GaInS2Te2Zn (P1)
functional: r²SCAN
lowest ω_opt(Γ) (< 0 if imaginary): 68.26 cm⁻¹
mean electronic dielectric constant ε∞: 7.327
zero-frequency electronic refractive index (directional average): 2.707

Pb2Sn2CdTe5 (P3m1)
functional: LDA
remark: doubtful
conduction-band effective mass: 0.17 m₀